Calculated properties

We ran r²SCAN on tetragonal Ga2RuCoLa [I-4m2] and found that its 5d orbital population per La atom (occupied states) is 2.0, its occupied La 5d band center relative to the Fermi level is -2.54 eV, its 4f orbital population per La atom (occupied states) is 0.2, its occupied La 4f band center relative to the Fermi level is -1.50 eV, its 3d orbital population per Co atom (occupied states) is 7.9 and its occupied Co 3d band center relative to the Fermi level is -1.32 eV.
When BaNiZr2N4 [Cmcm] is calculated with r²SCAN, the 5p orbital population per Ba atom (occupied states) is 5.9, the occupied Ba 5p band center relative to the Fermi level is -12.59 eV, the 3d orbital population per Ni atom (occupied states) is 8.4, the occupied Ni 3d band center relative to the Fermi level is -2.89 eV, the 4d orbital population per Zr atom (occupied states) is 2.1 and the occupied Zr 4d band center relative to the Fermi level is -3.72 eV.
We ran r²SCAN on Co2RhTe6 [C2/m] and found that its 3d orbital population per Co atom (occupied states) is 8.0, its occupied Co 3d band center relative to the Fermi level is -1.97 eV, its 4d orbital population per Rh atom (occupied states) is 8.3, its occupied Rh 4d band center relative to the Fermi level is -3.26 eV, its 5s orbital population per Te atom (occupied states) is 1.8 and its occupied Te 5s band center relative to the Fermi level is -12.01 eV.
When monoclinic Rh2Zr [C2/m] is calculated with r²SCAN, the 4d orbital population per Zr atom (occupied states) is 2.9, the occupied Zr 4d band center relative to the Fermi level is -2.85 eV, the 4d orbital population per Rh atom (occupied states) is 8.3 and the occupied Rh 4d band center relative to the Fermi level is -2.60 eV.
We ran r²SCAN on V2Pd9Sb [P4/mmm] and found that its 3d orbital population per V atom (occupied states) is 3.6, its occupied V 3d band center relative to the Fermi level is -1.88 eV, its 4d orbital population per Pd atom (occupied states) is 9.3, its occupied Pd 4d band center relative to the Fermi level is -3.10 eV, its 5s orbital population per Sb atom (occupied states) is 1.6 and its occupied Sb 5s band center relative to the Fermi level is -10.00 eV.
We ran r2SCAN+rVV10 on K3LaU2Se6 [C2/m] and found that its 5f orbital population per U atom (occupied states) is 3.2, its VBM-referenced center of mass of the occupied U 5f partial DOS is -0.29 eV, its 4p orbital population per Se atom (occupied states) is 4.8 and its VBM-referenced center of mass of the occupied Se 4p partial DOS is -3.25 eV.
We ran r²SCAN on tetragonal IrRh2MgB [P4/mmm] and found that its 4d orbital population per Rh atom (occupied states) is 8.3, its occupied Rh 4d band center relative to the Fermi level is -2.62 eV, its 5d orbital population per Ir atom (occupied states) is 8.0, its occupied Ir 5d band center relative to the Fermi level is -2.77 eV, its 2p orbital population per B atom (occupied states) is 2.5 and its occupied B 2p band center relative to the Fermi level is -4.78 eV.
We ran r2SCAN+U on Sr3LaFe2O8 [Amm2] and found that its 5d orbital population per La atom (occupied states) is 1.2, its VBM-referenced center of mass of the occupied La 5d partial DOS is -2.78 eV, its 4f orbital population per La atom (occupied states) is 0.2, its VBM-referenced center of mass of the occupied La 4f partial DOS is -1.99 eV, its 3d orbital population per Fe atom (occupied states) is 5.6 and its VBM-referenced center of mass of the occupied Fe 3d partial DOS is -6.09 eV.
When orthorhombic Pt2Nb [Immm] is calculated with r²SCAN, the 4d orbital population per Nb atom (occupied states) is 4.1, the occupied Nb 4d band center relative to the Fermi level is -2.96 eV, the 5d orbital population per Pt atom (occupied states) is 8.9 and the occupied Pt 5d band center relative to the Fermi level is -3.76 eV.
When triclinic AgNiSO4F [P-1] is calculated with r2SCAN+U, the 2p orbital population per O atom (occupied states) is 4.9, the VBM-referenced center of mass of the occupied O 2p partial DOS is -4.06 eV, the 2p orbital population per F atom (occupied states) is 5.7 and the VBM-referenced center of mass of the occupied F 2p partial DOS is -4.24 eV.
We ran r²SCAN on tetragonal RuMoHf2 [P4/mmm] and found that its 5d orbital population per Hf atom (occupied states) is 2.9, its occupied Hf 5d band center relative to the Fermi level is -1.99 eV, its 4d orbital population per Mo atom (occupied states) is 5.4, its occupied Mo 4d band center relative to the Fermi level is -1.48 eV, its 4d orbital population per Ru atom (occupied states) is 7.3 and its occupied Ru 4d band center relative to the Fermi level is -2.21 eV.
We ran r2SCAN+rVV10 on orthorhombic Bi2CoY5 [Pnma] and found that its 4d orbital population per Y atom (occupied states) is 2.1, its occupied Y 4d band center relative to the Fermi level is -1.76 eV, its 3d orbital population per Co atom (occupied states) is 7.8, its occupied Co 3d band center relative to the Fermi level is -1.83 eV, its 6s orbital population per Bi atom (occupied states) is 1.6 and its occupied Bi 6s band center relative to the Fermi level is -11.42 eV.
When orthorhombic Al6CuPd5 [Cmmm] is calculated with r²SCAN, the 4d orbital population per Pd atom (occupied states) is 9.4, the occupied Pd 4d band center relative to the Fermi level is -4.22 eV, the 3d orbital population per Cu atom (occupied states) is 9.7, the occupied Cu 3d band center relative to the Fermi level is -3.87 eV, the 3p orbital population per Al atom (occupied states) is 2.2 and the occupied Al 3p band center relative to the Fermi level is -4.36 eV.
We ran r²SCAN on YCu9Ga2 [I41/amd] and found that its 4d orbital population per Y atom (occupied states) is 2.1, its occupied Y 4d band center relative to the Fermi level is -2.58 eV, its 3d orbital population per Cu atom (occupied states) is 9.7, its occupied Cu 3d band center relative to the Fermi level is -3.25 eV, its 4s orbital population per Ga atom (occupied states) is 1.4 and its occupied Ga 4s band center relative to the Fermi level is -7.20 eV.
We ran r²SCAN on orthorhombic PdRhCoTa [Pmmm] and found that its 4d orbital population per Pd atom (occupied states) is 9.1 and its occupied Pd 4d band center relative to the Fermi level is -4.19 eV.
When monoclinic EuKSiS4 [P21/m] is calculated with r²SCAN, the 3p orbital population per S atom (occupied states) is 4.7 and the occupied S 3p band center relative to the Fermi level is -1.95 eV.
We ran r²SCAN on orthorhombic Pt3Rh2V [Fddd] and found that its 3d orbital population per V atom (occupied states) is 3.7, its occupied V 3d band center relative to the Fermi level is -2.23 eV, its 4d orbital population per Rh atom (occupied states) is 8.2, its occupied Rh 4d band center relative to the Fermi level is -2.85 eV, its 5d orbital population per Pt atom (occupied states) is 8.9 and its occupied Pt 5d band center relative to the Fermi level is -3.90 eV.
When monoclinic In2KRbO2 [Cm] is calculated with r²SCAN, the 4p orbital population per Rb atom (occupied states) is 5.9, the VBM-referenced center of mass of the occupied Rb 4p partial DOS is -11.95 eV, the 3p orbital population per K atom (occupied states) is 6.0, the VBM-referenced center of mass of the occupied K 3p partial DOS is -14.82 eV, the 5s orbital population per In atom (occupied states) is 1.3 and the VBM-referenced center of mass of the occupied In 5s partial DOS is -3.77 eV.
We ran r²SCAN on orthorhombic TaKB2O6 [Pmn21] and found that its 3p orbital population per K atom (occupied states) is 6.0, its VBM-referenced center of mass of the occupied K 3p partial DOS is -11.61 eV, its 5d orbital population per Ta atom (occupied states) is 2.4, its VBM-referenced center of mass of the occupied Ta 5d partial DOS is -3.66 eV, its 2p orbital population per B atom (occupied states) is 1.0 and its VBM-referenced center of mass of the occupied B 2p partial DOS is -4.62 eV.
We ran r²SCAN on Sc3Rh2In [P4/mmm] and found that its 5p orbital population per In atom (occupied states) is 2.5 and its occupied In 5p band center relative to the Fermi level is -2.60 eV.
When tetragonal Al2Mn2LaC [P4/mmm] is calculated with r²SCAN, the 3p orbital population per Al atom (occupied states) is 2.3, the occupied Al 3p band center relative to the Fermi level is -2.53 eV, the 2p orbital population per C atom (occupied states) is 3.3 and the occupied C 2p band center relative to the Fermi level is -3.62 eV.
We ran r²SCAN on defect stannite zinc gallium sulfide and found that its 3d orbital population per Zn atom (occupied states) is 10, its VBM-referenced center of mass of the occupied Zn 3d partial DOS is -6.12 eV, its 4s orbital population per Ga atom (occupied states) is 1.0, its VBM-referenced center of mass of the occupied Ga 4s partial DOS is -7.53 eV, its 4p orbital population per Ga atom (occupied states) is 1.7 and its 3p orbital population per S atom (occupied states) is 4.7.
When monoclinic Ga2InAg [P21/m] is calculated with r²SCAN, the 4d orbital population per Ag atom (occupied states) is 9.7, the occupied Ag 4d band center relative to the Fermi level is -5.62 eV, the 5s orbital population per In atom (occupied states) is 1.3, the occupied In 5s band center relative to the Fermi level is -4.95 eV, the 5p orbital population per In atom (occupied states) is 1.8 and the occupied In 5p band center relative to the Fermi level is -3.80 eV.
We ran r²SCAN on rhombohedral Rh12SrB6 [R-3m] and found that its 4d orbital population per Rh atom (occupied states) is 8.1, its occupied Rh 4d band center relative to the Fermi level is -3.13 eV, its 2p orbital population per B atom (occupied states) is 2.4 and its occupied B 2p band center relative to the Fermi level is -4.42 eV.
When triclinic FeCo3Ac4O12 [P-1] is calculated with r2SCAN+U, the 5f orbital population per Ac atom (occupied states) is 0.4, the VBM-referenced center of mass of the occupied Ac 5f partial DOS is -3.15 eV, the 2p orbital population per O atom (occupied states) is 4.9 and the VBM-referenced center of mass of the occupied O 2p partial DOS is -3.06 eV.
We ran r²SCAN on cubic AgCu4Mg [F-43m] and found that its 3d orbital population per Cu atom (occupied states) is 9.8, its occupied Cu 3d band center relative to the Fermi level is -3.03 eV, its 4d orbital population per Ag atom (occupied states) is 9.9 and its occupied Ag 4d band center relative to the Fermi level is -5.13 eV.
We ran r²SCAN on tetragonal TcTl2ClF5 [I4mm] and found that its 3p orbital population per Cl atom (occupied states) is 5.3, its VBM-referenced center of mass of the occupied Cl 3p partial DOS is -2.45 eV, its 2p orbital population per F atom (occupied states) is 5.5 and its VBM-referenced center of mass of the occupied F 2p partial DOS is -4.02 eV.
We ran r²SCAN on tetragonal PdV2TiN [P4/mmm] and found that its 3d orbital population per Ti atom (occupied states) is 2.7, its occupied Ti 3d band center relative to the Fermi level is -2.15 eV, its 3d orbital population per V atom (occupied states) is 3.7, its occupied V 3d band center relative to the Fermi level is -1.77 eV, its 4d orbital population per Pd atom (occupied states) is 9.2 and its occupied Pd 4d band center relative to the Fermi level is -3.48 eV.
We ran r²SCAN on orthorhombic MnCaB4 [Cmmm] and found that its 3d orbital population per Mn atom (occupied states) is 5.6, its occupied Mn 3d band center relative to the Fermi level is -3.07 eV, its 2p orbital population per B atom (occupied states) is 2.7 and its occupied B 2p band center relative to the Fermi level is -4.25 eV.
When hexagonal Rh6BaGe3Si [P-6m2] is calculated with r²SCAN, the 4p orbital population per Ge atom (occupied states) is 2.7, the occupied Ge 4p band center relative to the Fermi level is -3.72 eV, the 3p orbital population per Si atom (occupied states) is 2.6 and the occupied Si 3p band center relative to the Fermi level is -4.52 eV.
We ran r2SCAN+rVV10 on monoclinic Tl2LiRb3I6 [C2/m] and found that its 4p orbital population per Rb atom (occupied states) is 6.0, its VBM-referenced center of mass of the occupied Rb 4p partial DOS is -10.11 eV, its 6s orbital population per Tl atom (occupied states) is 2.0, its VBM-referenced center of mass of the occupied Tl 6s partial DOS is -3.71 eV, its 6p orbital population per Tl atom (occupied states) is 1.0 and its 5p orbital population per I atom (occupied states) is 5.6.
When monoclinic Sn5TlBr12 [C2/m] is calculated with r2SCAN+rVV10, the 6s orbital population per Tl atom (occupied states) is 2.0, the occupied Tl 6s band center relative to the Fermi level is -4.06 eV, the 6p orbital population per Tl atom (occupied states) is 0.8, the 5s orbital population per Sn atom (occupied states) is 1.9, the occupied Sn 5s band center relative to the Fermi level is -5.39 eV and the 5p orbital population per Sn atom (occupied states) is 1.5.